Computed values

Formula, Symmetry, System, Functional, Remark, Result
Bi_3 on fully CH3-terminated Si(111) (one CH3 on each top Si atom), -, energetically preferred flat adsorption geometry, r2SCAN+rVV10, -, r_min(Bi-Bi) within the cluster 2.86 Å; shortest bond length to surface H 3.31 Å; q_B(cluster) 0.05 e; Hirshfeld-partitioned net spin moment on the supported cluster 1.0 μB; cluster/support interaction energy with the isolated cluster kept at its adsorbed geometry (positive for attraction) 0.42 eV
In-Zn-O in the amorphous phase (In:Zn at. ratio 1:5), -, "In atom (with a share of the trapped electrons; neighbours O at 2.18, 2.22 and 2.24 Å; H at 2.45 Å; nearest metal Zn at 2.98 Å; 1.72 Å from the defect) at an O vacancy holding one H (charge -1; as H on metal; the missing O was bonded to 2 In and 1 Zn; nearest metals In at 1.7 Å, Zn at 1.8 Å, In at 2.6 Å, Zn at 2.8 Å and In at 3.0 Å)", r2SCAN ΔSCF, "not checked against measurements; a learned potential made the glass; it may ionize in a larger cell; metals trap two of the electrons, and in HSE06 such forms are almost never as stable as charge +1; without the cell's charged background, about 0.2 eV higher per unit of positive charge", "In 3d chemical shift in binding energy, referenced to the average of all In sites in the defect-free film -0.51 eV"
"antipolar orthorhombic (Pbca) ZrO2 with Ca on 3.12% of cation sites, compensating vacancies on 1.56% and uncompensated vacancies on 3.12% of O sites", -, "cell and ions relaxed to zero stress, single Zr31CaO61 SQS cell", LDA, not checked against measurements, shortest edge length of the pseudo-cubic unit cell 4.988 Å; intermediate-length cell edge in the pseudocubic setting 5.029 Å; largest pseudocubic lattice parameter 5.210 Å
amorphous In-Zn oxide (In:Zn = 1:1), -, "O atom (bonded to 2 In and 2 Zn; 3.72 Å from the defect) at an O vacancy with one H 4.1 Å away (charge -1; as H on metal; the missing O was bonded to 2 In and 2 Zn; the metals nearest to the vacant site are Zn at 1.6 Å, In at 1.8 Å, In at 2.5 Å, In at 3.1 Å and Zn at 3.3 Å)", r2SCAN, "not checked against measurements; a learned potential made the glass; metals trap two of the electrons, and in HSE06 such forms are almost never as stable as charge +1; without the cell's charged background, about 0.2 eV higher per unit of positive charge; with the core hole its sign may differ", initial-state O 1s core-level binding energy shift relative to the O average in the defect-free film 0.50 eV; change in the atom's initial-state O 1s binding energy on introducing the defect 0.03 eV
the aqueous cleavage of the Ge-Ge bond of GeH2(GeH3)-GeH3 (a cluster model of germanium) by F⁻, -, "4 further explicit waters, etchant at 1 mol/L, direct path with no adduct", PBE0-D3(BJ)/SMD//B3LYP-D4, this method missed its lab check; ωB97M-V's barriers for Ge and SiGe are far above those from measured etch rates, largest free energy barrier at 25 °C measured from the reactants or any preceding minimum 159.4 kJ/mol; log10 of the per-bond transition state theory rate in s⁻¹ at 25 °C in 1 M etchant -15.1
a-HfO2 (6.7 F/nm²), -, "band of the antisymmetric Hf-F stretch of F bonded to two Hf (one mode per cell), lateral cell size 1.2 nm²", r2SCAN+rVV10, "such values missed their lab check in r2SCAN+rVV10; one small patch, and a learned potential made the glass", harm. freq. 390 cm⁻¹
the reaction Ni(acac)2* → Ni(acac)* + acac* on Ni/Si-terminated NiSi(111) precovered with 2.6 N(CH3)2 per nm², -, "1.54 nm² cell, acac: acetylacetonate", harmonic transition-state theory on rev-vdW-DF2, "this method missed its lab check on clean surfaces' barriers; the layer rearranges into a higher form than its reference, and a lower one may exist; an adsorbed state may be short-lived; a lower path may have been missed; may be too fast, as any rise to the separated fragments isn't counted; DFT didn't follow the whole path", lg(k_fwd/s⁻¹) at 200 °C 13.0; lg(k_fwd/s⁻¹) at 300 °C 13.1; lg(k_fwd/s⁻¹) at 400 °C 13.1
Mo(CH2CHCHCH2)3 adsorbed on Mo(110) precovered with 9.1 O per nm², -, 1.75 nm² cell, r2SCAN+rVV10//rev-vdW-DF2, the same calculation in rev-vdW-DF2 missed its lab check on clean surfaces; an adsorbed state may be short-lived, adsorption energy penalty vs. the clean surface (positive = weaker binding) 4.27 eV
beta-Ga2O3, "C2/m, No. 12", "defect pair of iron substituting for gallium and hydrogen in an interstitial position, charge 0, spin 2, on the Ga site with 6 O at a mean 2.00 Å, about C1 symmetry, nucleus: O with 3 Ga at 1.84 to 2.03 Å and 1 Fe at 2.17 Å, 2.17 Å from the atom with the most spin", HSE06, -, ¹⁷O principal hyperfine coupling constant (smallest in magnitude) -8.11 MHz; intermediate-magnitude principal value of the ¹⁷O hyperfine tensor -8.70 MHz; largest-magnitude principal value of the ¹⁷O hyperfine tensor -14.6 MHz; core-polarisation term of the isotropic ¹⁷O HFCC 1.07 MHz
ZrF4 + SiH2Cl2 → ZrHF3 + SiHCl2F (gas-phase ligand exchange), -, -, ωB97M-V//ωB97X-D3(BJ), -, Eckart-barrier tunneling enhancement factor at the highest saddle point at 100 °C 1; Eckart-barrier tunneling enhancement factor at the highest saddle point at 200 °C 1; Eckart-barrier tunneling enhancement factor at the highest saddle point at 300 °C 1; Eckart-barrier tunneling enhancement factor at the highest saddle point at 400 °C 1
AlN, -, "defect pair of germanium substituting for aluminum and lithium substituting for aluminum, charge +1, spin 1, about C1 symmetry, nucleus: Al with 4 N at 1.86 to 1.89 Å, 1.89 Å from the atom with the most spin", DD-PBE0 on HSE06 geometries, "the ground state is unsure; the sign means little, as η is near 1", quadrupole coupling constant C_Q(²⁷Al) 4.04 MHz
the gas-phase dissociative ionization e⁻ + CrO2Et2 → Cr(O)Et2 + O⁺ + 2 e⁻, -, -, r2SCAN-D4//ωB97X-D3(BJ), not checked against measurements; the double hybrid and the other functionals disagree, thermodynamic energy threshold E_thr at 0 K 19.57 eV
"clean Si(001)-2×1, strained by +3.0% in its plane", -, "neutral C atom on Si's site, 2.51 nm² cell", RPBE//r2SCAN+rVV10, r2SCAN+rVV10 missed its lab check; a bare dimer is flat rather than buckled in some state; on this stretched face a flat dimer may be lower, "energy to move the atom from the ninth to the sixth atomic layer, negative if favourable -0.05 eV"
adsorbed TiCl4 on the Al-terminated (110) surface of Al3Ti at a preadsorbed Al coverage of 17.1 atoms nm⁻², -, simulation cell of 1.4 nm² in the surface plane, r2SCAN+rVV10//rev-vdW-DF2, "the same calculation in rev-vdW-DF2 missed its lab check on clean surfaces; includes a transfer of charge that depends on the cell, and is probably overstated", chemisorption or physisorption energy (negative if bound) -0.50 eV
a-InGaZnO (In:Ga:Zn = 2:1:3), -, "In atom (neighbours O at 2.18, 2.20, 2.21, 2.23 and 2.33 Å; H at 1.89 Å; nearest metal Zn at 2.99 Å; 1.89 Å from the defect) at an O vacancy holding one H (charge +1; as H on metal; the missing O was bonded to 3 In; nearest metals In at 2.1 Å, In at 2.2 Å, In at 2.6 Å, Ga at 2.7 Å and Ga at 3.2 Å)", r2SCAN ΔSCF, "not checked against measurements; a learned potential made the glass; without the cell's charged background, about 0.2 eV higher per unit of positive charge", "In 3d chemical shift in binding energy, referenced to the average of all In sites in the defect-free film 0.28 eV"
carbon on the oxygen site with added hydrogen near the interface of a-HfO2 on a-InGa3Zn2O8, -, "6.8 Å deep in a-InGa3Zn2O8, measured from interface 2", HSE06, one site in one model, "total spin moment in charge state +2 1 μB; largest Hirshfeld atomic magnetic moment, on C, in charge state +2 0.33 μB"
amorphous InGaZnO4 generated with a cooling rate of 3 K/ps, -, "O atom (neighbours Ga at 1.84 Å (which has 4 O), Zn at 1.95 Å (4 O), In at 2.12 Å (5 O)), quenched structure 7, no defects, broadening of 1 eV, energy axis shifted so the ZnO peak matches experiment", LAK with a full core hole on r2SCAN geometries, such values missed their lab check; a learned potential made the glass, X-ray absorption onset E_onset at the O K edge (0.25 Mb criterion) 531.76 eV; centroid energy of the O K-edge absorption spectrum between 528 and 548 eV 538.59 eV; location of the 1st of 2 maxima in the O K-edge absorption cross-section 535.6 eV; energy of the 2nd of 2 peaks in the O K-edge XANES 537.9 eV
"aqueous oxidation of the SiH-Si back bond at a corner site of an H-capped Si10 cluster modelling silicon (111), by H2O2 with HF", -, "3 more explicit waters, c(etchant) = 1 mol/L, etchant preassembled, oxidation in one step", ωB97M-V/SMD//B3LYP-D4, this method missed its lab check, "complexation free energy at 25 °C (reactant complex minus separated reactants) 25.9 kJ/mol; Gibbs energy of the transition state relative to the separated reactants (2 Si-O bonds form, Si-Si breaks, O-O breaks and 4 H transfers, 25 °C) 133.1 kJ/mol; G_rel of the product complex (25 °C, reference: infinitely separated reactants) -445.1 kJ/mol"
Al vacancy near the pseudomorphic Al0.25Ga0.75N/GaN(0001) interface, -, "d = 6.1 Å into Al0.25Ga0.75N from interface 2, (000-1) N-face of GaN abutting Al0.25Ga0.75N, NN: 4 N", HSE06, one site in one model; the defect moves or rebonds away from this site; this method missed its lab check, "disproportionation energy U_eff for 2 D^q → D^(q+1) + D^(q−1), q = +3 0.90 eV"
bare (110) surface of rutile TiO2, -, "C atom (in C2H5; bonded to 3 H and C) of the adsorbed product of the step ZnEt2 → ZnEt* + Et*, surface coverage 0.87 nm⁻²", r2SCAN+rVV10, the product may have lower forms, shortest C–H bond length 1.09 Å; longest C–H bond 1.10 Å; length of the C–C bond 1.52 Å; height above the topmost non-hydrogen atom of the adsorbate-free surface 1.7 Å
Ru(10-10) with 1.1×10¹⁴ O/cm² on its terrace, -, "etch step *RuO3 + *O → RuO4(g) (the Ru is an adatom, and takes O from the terrace), lateral cell area of 0.92 nm²", rev-vdW-DF2//r2SCAN+rVV10, not checked against measurements; a higher saddle may lie on the way; its electronic state is in doubt; r2SCAN+rVV10's magnetism here may be an artefact; the saddle may be that of another motion, "kinetic barrier 0.66 eV; E_a,rev (from the adsorbed products) 0.54 eV; overall activation barrier including product desorption (maximum energy increase from any state to a subsequent one) 7.25 eV"
aqueous [Y(C4H3O6)(H2O)6], -, "capped square antiprismatic, singlet, ligand bound by 1 alcohol O and 2 carboxyl O, protonated at alcohol O; ligand, in any protonation state: L-tartrate", ωB97M-V/SMD//B3LYP-D4 with no outer waters, -, WBI for Y–O (ligand alcohol donor) 0.51; minimum Wiberg bond order between Y and a carboxyl O of the ligand 0.34; highest Y–O(carboxyl) Wiberg bond order 0.37; lowest Y–OH2 Wiberg bond index 0.21; highest WBI among the Y–H2O bonds 0.28
clean InSb(110) surface, -, "reaction GaCl3(g) → GaCl2* + Cl* (dissociative adsorption; GaCl2 goes to the Sb atom and Cl to the In atom) at two bonded surface atoms (bare In and bare Sb), 1.80 nm² slab cell", r2SCAN+rVV10, -, net charge of the reacting Sb atom from Bader analysis of the transition state -0.43 e; net charge of the reacting In atom from Bader analysis of the transition state 0.77 e; net charge of the reacting Ga atom from Bader analysis of the transition state 1.11 e; net charge of the reacting Cl atom from Bader analysis of the transition state -0.66 e
a-InGaZnO (In:Ga:Zn = 2:1:2), -, "In atom (with a share of the trapped electrons; neighbours O at 2.17, 2.21, 2.28, 2.29 and 2.33 Å; nearest metal In at 2.84 Å; 3.04 Å from the defect) at interstitial H (charge -1; as a hydroxyl; nearest metals Zn at 2.5 Å, In at 2.7 Å, In at 2.8 Å, In at 3.0 Å and Zn at 3.1 Å)", LAK ΔSCF on r2SCAN geometries, "not checked against measurements; a learned potential made the glass; metals trap two of the electrons, and in HSE06 such forms are almost never as stable as charge +1; includes a lasting rearrangement of the glass; without the cell's charged background, about 0.2 eV higher per unit of positive charge", "In 3d chemical shift in binding energy, referenced to the average of all In sites in the defect-free film 0.04 eV"